{"compound": "ordered Mg0.5Cd0.5CaO2", "space_group": "R3m, No. 160", "method": "SevenNet-l3i5 (machine-learned potential)", "shear modulus (Hill average) [GPa]": 22.16, "Young's modulus (Hill average) [GPa]": 60.99, "elastic constant C11 [GPa]": 119.4, "elastic constant C12 [GPa]": 61.62, "elastic constant C13 [GPa]": 57.18, "elastic constant C33 [GPa]": 147.7}
{"compound": "Na2BiSbSe4", "space_group": "P2/m", "method": "MACE-MPA-0 (machine-learned potential)", "shear modulus (Hill average) [GPa]": 17.94, "Young's modulus (Hill average) [GPa]": 45.60, "Poisson's ratio (Hill average)": 0.271, "longitudinal speed of sound in a polycrystal [km/s]": 3.285, "transverse speed of sound in a polycrystal [km/s]": 1.842, "elastic Debye temperature [K]": 203.0}
{"compound": "ordered Hg0.5Zn0.5Se0.375S0.625", "space_group": "P1, No. 1", "method": "Stillinger-Weber (force field)", "shear modulus (Hill average) [GPa]": 26.69, "Young's modulus (Hill average) [GPa]": 71.08, "highest zone-centre vibration of the computed cell [cm⁻¹]": 435.9, "energy of mixing from HgZnS2 and HgZnSe2 in the Pna21 structure [meV/atom]": 3.196, "Poisson's ratio (Hill average)": 0.332, "longitudinal speed of sound in a polycrystal [km/s]": 4.056}
{"compound": "GaBr2I", "space_group": "P-1, No. 2", "method": "PET-MAD-S 1.6+D3(BJ) (machine-learned potential)", "shear modulus (Hill average) [GPa]": 5.15, "Young's modulus (Hill average) [GPa]": 13.00, "Poisson's ratio (Hill average)": 0.262}
{"compound": "CaIn2O4", "space_group": "Fd-3m", "method": "DFT-PBEsol", "shear modulus (Hill average) [GPa]": 39.13, "Young's modulus (Hill average) [GPa]": 106.8, "elastic constant C11 [GPa]": 160.3, "elastic constant C12 [GPa]": 116.6, "elastic constant C44 [GPa]": 57.84}
{"compound": "CsBeBr3", "space_group": "Cmc21", "method": "PET-OMat-S+D3(BJ) (machine-learned potential)", "remark": "doubtful: it relaxed to a cell whose proportions differ from the given one's by over 8%", "shear modulus (Hill average) [GPa]": 5.64, "Young's modulus (Hill average) [GPa]": 14.32, "Poisson's ratio (Hill average)": 0.269, "longitudinal speed of sound in a polycrystal [km/s]": 2.132, "transverse speed of sound in a polycrystal [km/s]": 1.199, "elastic Debye temperature [K]": 124.7}
{"compound": "Ti4CuAgAl6", "space_group": "C2/m, No. 12", "method": "SevenNet-l3i5 (machine-learned potential)", "shear modulus (Hill average) [GPa]": 41.80, "Young's modulus (Hill average) [GPa]": 111.0, "highest zone-centre vibration of the computed cell [cm⁻¹]": 332.9, "energy of mixing from Ti2AgAl3 and Ti2CuAl3 in the Cmmm structure [meV/atom]": 10.74, "Poisson's ratio (Hill average)": 0.328, "longitudinal speed of sound in a polycrystal [km/s]": 5.973}
{"compound": "CdIr2Sn2", "space_group": "P-3m1, No. 164", "method": "MACE-MPA-0 (machine-learned potential)", "shear modulus (Hill average) [GPa]": 41.43, "Young's modulus (Hill average) [GPa]": 110.8, "elastic constant C11 [GPa]": 153.2, "elastic constant C12 [GPa]": 79.65, "elastic constant C13 [GPa]": 87.10, "elastic constant C33 [GPa]": 230.7}
{"compound": "TiWGeSi3", "space_group": "C2, No. 5", "method": "PET-OMat-S (machine-learned potential)", "shear modulus (Hill average) [GPa]": 117.7, "Young's modulus (Hill average) [GPa]": 287.1, "Poisson's ratio (Hill average)": 0.220, "longitudinal speed of sound in a polycrystal [km/s]": 6.607, "transverse speed of sound in a polycrystal [km/s]": 3.961, "elastic Debye temperature [K]": 537.1}
{"compound": "Sc2AlN3", "space_group": "P-3m1, No. 164", "method": "DFT-PBEsol", "shear modulus (Hill average) [GPa]": 156.9, "Young's modulus (Hill average) [GPa]": 381.9, "elastic constant C11 [GPa]": 450.1, "elastic constant C12 [GPa]": 125.3, "elastic constant C13 [GPa]": 98.17}
{"compound": "K2CdSnCl6", "space_group": "R-3", "method": "PET-OMAD-S (machine-learned potential)", "shear modulus (Hill average) [GPa]": 6.67, "Young's modulus (Hill average) [GPa]": 18.45, "elastic constant C11 [GPa]": 44.50, "elastic constant C12 [GPa]": 27.44, "elastic constant C13 [GPa]": 20.58, "elastic constant C33 [GPa]": 26.71}
{"compound": "MgZnHfO4", "space_group": "Imma, No. 74", "method": "DFT-PBEsol", "shear modulus (Hill average) [GPa]": 72.40, "Young's modulus (Hill average) [GPa]": 187.2, "Poisson's ratio (Hill average)": 0.293, "longitudinal speed of sound in a polycrystal [km/s]": 6.025, "transverse speed of sound in a polycrystal [km/s]": 3.262}
{"compound": "W4Ag", "space_group": "I4/mmm", "method": "MACE-MPA-0 (machine-learned potential)", "shear modulus (Hill average) [GPa]": 79.65, "Young's modulus (Hill average) [GPa]": 213.4, "elastic constant C11 [GPa]": 310.5, "elastic constant C12 [GPa]": 203.1, "elastic constant C13 [GPa]": 169.8, "elastic constant C33 [GPa]": 295.2}
{"compound": "LiAg2NbSe3S", "space_group": "Cm, No. 8", "method": "PET-OMat-S (machine-learned potential)", "shear modulus (Hill average) [GPa]": 8.73, "Young's modulus (Hill average) [GPa]": 22.38, "highest zone-centre vibration of the computed cell [cm⁻¹]": 405.3, "energy of mixing from LiAg2NbSe4 and LiAg2NbS4 in the P-42m structure [meV/atom]": -1.171, "Poisson's ratio (Hill average)": 0.281, "longitudinal speed of sound in a polycrystal [km/s]": 2.649}
{"compound": "Ti6In2N", "space_group": "P4/mmm", "method": "MACE-MPA-0 (machine-learned potential)", "shear modulus (Hill average) [GPa]": 54.47, "Young's modulus (Hill average) [GPa]": 140.2, "elastic constant C11 [GPa]": 157.5, "elastic constant C12 [GPa]": 84.73, "elastic constant C13 [GPa]": 93.41, "elastic constant C33 [GPa]": 131.3}
{"compound": "LuHOSe", "space_group": "P21/m, No. 11", "method": "MACE-MPA-0+D3(BJ) (machine-learned potential)", "shear modulus (Hill average) [GPa]": 28.11, "Young's modulus (Hill average) [GPa]": 73.72, "Poisson's ratio (Hill average)": 0.311, "longitudinal speed of sound in a polycrystal [km/s]": 3.741, "transverse speed of sound in a polycrystal [km/s]": 1.958, "elastic Debye temperature [K]": 262.4}